First-principles data

Q: What does r2SCAN give for Cu at the coherent Ir(111)/Ru(0001) interface (substituting for Ir 3.3 Å from the interface plane, one solute atom per 0.77 nm², matched at 1:1 surface cells, rotated by 0°, Ru strained by 0.5% and 0.5%) (remark: not checked against measurements; an idealized interface, with no sites tried inside the Ru)?
A: The segregation energy ΔE_seg from a bulk Ir substitutional site (negative if bound) is -0.04 eV.